First-principles data

PBEsol+DMFT gives Ni substituting for Cu in BaCuSn (P-6m2) (1 in 8) a largest lasting magnetic moment of any d shell in the paramagnetic regime of 0.248 μ_B and a largest instantaneous d-shell magnetic moment of 0.965 μ_B.
PBEsol+DMFT predicts that substitutional bromine on the carbon site in rock-salt NbC (1 in 16) has a largest lasting magnetic moment of any d shell in the paramagnetic regime of 0.098 μ_B and a largest instantaneous d-shell magnetic moment of 1.665 μ_B.
PBEsol+DMFT gives triclinic BaVSn$_{2}$F$_{8}$(010) (P$\bar{1}$, No. 2) (5.5 Å film) a largest lasting magnetic moment of any d shell in the paramagnetic regime of 2.926 μ_B and a largest instantaneous d-shell magnetic moment of 2.979 μ_B.
PBEsol+DMFT gives tetragonal Ti$_{5}$WMn$_{4}$(110) (P4/mmm, No. 123) (4.2 Å film) a largest lasting magnetic moment of any d shell in the paramagnetic regime of 0.847 μ_B, a largest instantaneous d-shell magnetic moment of 2.201 μ_B and a mass enhancement m*/m of 1.587.
PBEsol+DMFT predicts that trigonal RbMoTeO$_{6}$ (P312, No. 149) has a largest lasting magnetic moment of any d shell in the paramagnetic regime of 0.393 μ_B, a largest instantaneous d-shell magnetic moment of 1.596 μ_B and a mass enhancement m*/m of 1.637.
PBEsol+DMFT predicts that Pd substituting for Cu in CuBS2 (I-42d) (1 in 8) has a largest lasting magnetic moment of any d shell in the paramagnetic regime of 0.084 μ_B and a largest instantaneous d-shell magnetic moment of 0.514 μ_B.
PBEsol+DMFT predicts that cubic CdCo$_{3}$O$_{4}$ (Pm$\bar{3}$m, No. 221) (remark: not the ground state) has a largest lasting magnetic moment of any d shell in the paramagnetic regime of 2.887 μ_B and a largest instantaneous d-shell magnetic moment of 2.906 μ_B.
PBEsol+DMFT gives hexagonal HfFe$_{6}$Sn$_{6}$(10$\bar{1}$1) (P6/mmm, No. 191) (4.1 Å film) (remark: not the ground state) a largest lasting magnetic moment of any d shell in the paramagnetic regime of 2.082 μ_B and a largest instantaneous d-shell magnetic moment of 2.489 μ_B.
PBEsol+DMFT gives tetragonal Fe$_{2}$Co$_{5}$Ni$_{2}$Si (P4/mmm, No. 123) a largest lasting magnetic moment of any d shell in the paramagnetic regime of 1.931 μ_B and a largest instantaneous d-shell magnetic moment of 2.452 μ_B.
PBEsol+DMFT predicts that the neutral bromine vacancy (site 1 of 3) in tetragonal Rb$_{3}$Mn$_{2}$Br$_{7}$ (I4/mmm, No. 139) (24-atom cell) (remark: not the ground state) has a largest lasting magnetic moment of any d shell in the paramagnetic regime of 4.869 μ_B and a largest instantaneous d-shell magnetic moment of 4.883 μ_B.
PBEsol+DMFT gives substitutional gold on the silicon site in tetragonal Co$_{2}$HfSi$_{2}$ (I4/mmm, No. 139) (1 in 10) a largest lasting magnetic moment of any d shell in the paramagnetic regime of 0.118 μ_B and a largest instantaneous d-shell magnetic moment of 1.376 μ_B.
PBEsol+DMFT predicts that Heusler Zr$_{2}$TiAl has a largest lasting magnetic moment of any d shell in the paramagnetic regime of 1.222 μ_B and a largest instantaneous d-shell magnetic moment of 1.937 μ_B.
PBEsol+DMFT predicts that Pt3Ni7 (C2/m) has a largest lasting magnetic moment of any d shell in the paramagnetic regime of 0.341 μ_B, a largest instantaneous d-shell magnetic moment of 1.060 μ_B and a mass enhancement m*/m of 1.973.
PBEsol+DMFT gives a thin film exposing the (110) face of NiCu$_{4}$ (about 8 Å thick ({210} on the underlying cubic axes), with Ir for the outermost Cu) a largest lasting magnetic moment of any d shell in the paramagnetic regime of 0.387 μ_B, a largest instantaneous d-shell magnetic moment of 1.028 μ_B and a mass enhancement m*/m of 1.420.
PBEsol+DMFT predicts that monoclinic Hf$_{2}$Zr$_{2}$VN$_{5}$(110) (C2/m, No. 12) (11.9 Å film) has a largest lasting magnetic moment of any d shell in the paramagnetic regime of 1.827 μ_B and a largest instantaneous d-shell magnetic moment of 2.366 μ_B.
PBEsol+DMFT gives rubidium on the barium site (RbBa) in Ba₂LaRuO₆ (#2) (1 in every 6 substituted) (remark: not the ground state) a largest lasting magnetic moment of any d shell in the paramagnetic regime of 2.213 μ_B and a largest instantaneous d-shell magnetic moment of 2.580 μ_B.
PBEsol+DMFT predicts that orthorhombic La$_{2}$Mn$_{4}$RhB$_{4}$ (Fmmm, No. 69) has a largest lasting magnetic moment of any d shell in the paramagnetic regime of 2.171 μ_B and a largest instantaneous d-shell magnetic moment of 2.720 μ_B.
PBEsol+DMFT gives ScNi2Sb (P63/mmc) a largest lasting magnetic moment of any d shell in the paramagnetic regime of 0.066 μ_B, a largest instantaneous d-shell magnetic moment of 0.968 μ_B and a mass enhancement m*/m of 1.233.
PBEsol+DMFT gives tetragonal NiAlS$_{2}$(110) (I$\bar{4}$2d, No. 122) (5.5 Å film) a largest lasting magnetic moment of any d shell in the paramagnetic regime of 0.878 μ_B and a largest instantaneous d-shell magnetic moment of 1.076 μ_B.
PBEsol+DMFT predicts that neutral interstitial tin in triclinic BaVSnF$_{6}$ (P1, No. 1) (27-atom cell) has a largest lasting magnetic moment of any d shell in the paramagnetic regime of 2.926 μ_B and a largest instantaneous d-shell magnetic moment of 2.978 μ_B.
PBEsol+DMFT gives substitutional molybdenum on the iron site (site 1 of 4) in tetragonal MnFe$_{4}$PdNi$_{4}$ (P4mm, No. 99) (25% Mo) a largest lasting magnetic moment of any d shell in the paramagnetic regime of 3.357 μ_B and a largest instantaneous d-shell magnetic moment of 3.547 μ_B.
PBEsol+DMFT predicts that neutral interstitial hydrogen in rhombohedral InCrO$_{3}$ (R$\bar{3}$, No. 148) (40-atom cell) has a largest lasting magnetic moment of any d shell in the paramagnetic regime of 3.867 μ_B and a largest instantaneous d-shell magnetic moment of 3.931 μ_B.
PBEsol+DMFT predicts that tetragonal Fe$_{4}$Pt(110) (I4/m, No. 87) (9.2 Å film) has a largest lasting magnetic moment of any d shell in the paramagnetic regime of 2.811 μ_B and a largest instantaneous d-shell magnetic moment of 2.925 μ_B.
PBEsol+DMFT predicts that substitutional iridium on the platinum site in L10 PtMn (1 in 16) has a largest lasting magnetic moment of any d shell in the paramagnetic regime of 3.745 μ_B and a largest instantaneous d-shell magnetic moment of 3.878 μ_B.
PBEsol+DMFT predicts that Mn3CoSe4 (P-43m) (remark: not the ground state) has a largest lasting magnetic moment of any d shell in the paramagnetic regime of 3.936 μ_B and a largest instantaneous d-shell magnetic moment of 4.048 μ_B.
PBEsol+DMFT predicts that tetragonal MgTaNi$_{2}$ (P4/mmm, No. 123) has a largest lasting magnetic moment of any d shell in the paramagnetic regime of 0.049 μ_B, a largest instantaneous d-shell magnetic moment of 1.015 μ_B and a mass enhancement m*/m of 1.161.
PBEsol+DMFT predicts that hexagonal MnPt$_{3}$ (P6$_{3}$/mmc, No. 194) has a largest lasting magnetic moment of any d shell in the paramagnetic regime of 3.881 μ_B and a largest instantaneous d-shell magnetic moment of 4.000 μ_B.
PBEsol+DMFT gives a thin film exposing the (10$\bar{1}$1) face of Fe$_{3}$SnGe (about 8 Å thick (on the ordered crystal's own axes)) a largest lasting magnetic moment of any d shell in the paramagnetic regime of 2.068 μ_B and a largest instantaneous d-shell magnetic moment of 2.462 μ_B.
PBEsol+DMFT predicts that S substituting for Te in Pd2Te3 (R-3c) (1 in 18) has a largest lasting magnetic moment of any d shell in the paramagnetic regime of 0.035 μ_B and a largest instantaneous d-shell magnetic moment of 0.808 μ_B.
PBEsol+DMFT predicts that cubic Ni$_{8}$CrIn$_{7}$ (Fd$\bar{3}$m, No. 227) (far pair) has a largest lasting magnetic moment of any d shell in the paramagnetic regime of 4.169 μ_B and a largest instantaneous d-shell magnetic moment of 4.282 μ_B.
PBEsol+DMFT gives cubic Mn$_{23}$C$_{6}$ (Fm$\bar{3}$m, No. 225) a largest lasting magnetic moment of any d shell in the paramagnetic regime of 1.088 μ_B and a largest instantaneous d-shell magnetic moment of 2.298 μ_B.
PBEsol+DMFT gives SrVSi2O7 (P21/m) a largest lasting magnetic moment of any d shell in the paramagnetic regime of 1.043 μ_B and a largest instantaneous d-shell magnetic moment of 1.599 μ_B.